DFT results

According to PBE+D3(BJ), VSn2S3Se3 (Cm, no. 8) has a DOS within ~0.2 eV of E_F of 0.360 states/eV per atom, a spin polarisation in the vicinity of the Fermi level of 36.79 % and a maximum site-projected spin moment of 0.770 μ_B. At the GGA-PBE level, PtNi3Al4 (Cmmm, no. 65) shows a DOS within ~0.2 eV of E_F of 0.400 states/eV per atom. According to DFT-LDA, the (100) surface of LiAg3 (I4/mmm) (3.9 Å film) (remark: doubtful) has a DOS within ~0.2 eV of E_F of 0.197 states/eV per atom. According to GGA-PBE, the (100) YNi2P2 surface (I4/mmm, no. 139) (7.7 Å film) has a DOS within ~0.2 eV of E_F of 0.514 states/eV per atom. According to GGA-PBE, the (100) RuCoNi surface (P2_1/m, no. 11) (8.7 Å film) has a DOS within ~0.2 eV of E_F of 1.577 states/eV per atom, a spin polarisation in the vicinity of the Fermi level of -17.75 % and a maximum site-projected spin moment of 1.435 μ_B. According to DFT-LDA, ordered Zr0.5Ti0.5Se2 (P2/m, no. 10) has a DOS within ~0.2 eV of E_F of 0.236 states/eV per atom. At the AM05 level, a slab cut parallel to the (10-10) plane of PdCrSb2 (about 7 Å thick, with Si for the outermost Sb) shows a DOS within ~0.2 eV of E_F of 0.627 states/eV per atom, a spin polarisation in the vicinity of the Fermi level of 5.24 % and a maximum site-projected spin moment of 3.362 μ_B. At the GGA-PBE level, the (001) surface of CoCuTe4 (P21/c) (6.3 Å film) shows a DOS within ~0.2 eV of E_F of 0.601 states/eV per atom. According to PBEsol+SOC, a (0001) film of Ru (about 9 Å thick, with Pd for the outermost Ru) has a DOS within ~0.2 eV of E_F of 1.091 states/eV per atom. At the GGA-PBE level, the (110) surface of Li2ScAg2 (C2/m) (10.4 Å film) shows a DOS within ~0.2 eV of E_F of 0.565 states/eV per atom. According to GGA-PBE, the (10-11) surface of Fe2Ni (P-3m1) (4.0 Å film) has a DOS within ~0.2 eV of E_F of 1.046 states/eV per atom, a spin polarisation in the vicinity of the Fermi level of -71.13 % and a maximum site-projected spin moment of 2.798 μ_B. At the optB86b-vdW level, a slab cut parallel to the (010) plane of Ba3Al2Si2 (about 10 Å thick) shows a DOS within ~0.2 eV of E_F of 0.738 states/eV per atom. At the WC level, the (101) SrFe2As2 surface (I4/mmm, no. 139) (7.5 Å film) (remark: doubtful) shows a DOS within ~0.2 eV of E_F of 0.867 states/eV per atom. At the optB86b-vdW level, the (110) ordered Ti0.5Zr0.5N surface (P4/mmm, no. 123) (11.0 Å film) shows a DOS within ~0.2 eV of E_F of 0.455 states/eV per atom. According to r2SCAN meta-GGA, the (100) Fe6AlAsN2 surface (I-42m, no. 121) (7.8 Å film) has a DOS within ~0.2 eV of E_F of 0.636 states/eV per atom, a spin polarisation in the vicinity of the Fermi level of -42.10 % and a maximum site-projected spin moment of 2.342 μ_B. According to GGA-PBE, the (110) fluorite-type CoSi2 surface (15.0 Å film) has a DOS within ~0.2 eV of E_F of 0.458 states/eV per atom. According to GGA-PBE, the (110) Li2RhGa surface (F-43m, no. 216) (4.2 Å film) has a DOS within ~0.2 eV of E_F of 0.455 states/eV per atom. At the r2SCAN+D3(BJ) level, NbSnS4 (P2/m) shows a DOS within ~0.2 eV of E_F of 0.434 states/eV per atom. At the optB88-vdW level, the (10-10) surface of AuCuSn2 (P-3m1) (11.0 Å film) (remark: doubtful) shows a DOS within ~0.2 eV of E_F of 0.438 states/eV per atom. According to GGA-PBEsol, the (100) ordered ReSi0.5Ge0.5 surface (P2_1, no. 4) (14.6 Å film) has a DOS within ~0.2 eV of E_F of 0.695 states/eV per atom. At the DFT-LDA level, an isolated sheet of tetragonal FeS (5 layers) (remark: doubtful) shows a DOS within ~0.2 eV of E_F of 0.549 states/eV per atom. According to GGA-PBE, the (010) RhWO2S2 surface (Cmmm, no. 65) (8.0 Å film) has a DOS within ~0.2 eV of E_F of 0.633 states/eV per atom. According to GGA-PBE, the (111) Al3Ag surface (Pm-3m, no. 221) (7.0 Å film) has a DOS within ~0.2 eV of E_F of 0.375 states/eV per atom. According to r2SCAN meta-GGA, YNi2B2C (I4/mmm, no. 139) has a DOS within ~0.2 eV of E_F of 0.486 states/eV per atom. According to PBE+D3(BJ), CaAg (Cmcm) has a DOS within ~0.2 eV of E_F of 0.568 states/eV per atom and a ⟨v_F⟩ of 5.442 10⁵ m/s. According to DFT-LDA, a slab cut parallel to the (001) plane of TiSi (about 10 Å thick, with Al for the outermost Si) has a DOS within ~0.2 eV of E_F of 0.919 states/eV per atom, a spin polarisation in the vicinity of the Fermi level of -5.18 % and a maximum site-projected spin moment of 0.400 μ_B. At the GGA-PBEsol level, the (110) B2 RhAl surface (Pm-3m, no. 221) (8.5 Å film) shows a DOS within ~0.2 eV of E_F of 0.425 states/eV per atom. At the PBE+SOC level, the (001) Pd surface (Fm-3m, no. 225) (11.6 Å film) shows a DOS within ~0.2 eV of E_F of 2.039 states/eV per atom. At the GGA-PBEsol level, the (101) C16 Al2Cu surface (5.6 Å film) shows a DOS within ~0.2 eV of E_F of 0.318 states/eV per atom. According to GGA-PBEsol, the (001) fcc Ir surface (9.6 Å film) has a DOS within ~0.2 eV of E_F of 1.015 states/eV per atom. At the GGA-PBEsol level, a slab cut parallel to the (010) plane of Fe2Co (about 8 Å thick ({110} on the underlying cubic axes)) shows a DOS within ~0.2 eV of E_F of 0.928 states/eV per atom, a spin polarisation in the vicinity of the Fermi level of -48.38 % and a maximum site-projected spin moment of 2.688 μ_B. According to GGA-PBE, Fe5Ni (Cmmm, no. 65) (remark: doubtful) has a DOS within ~0.2 eV of E_F of 0.940 states/eV per atom.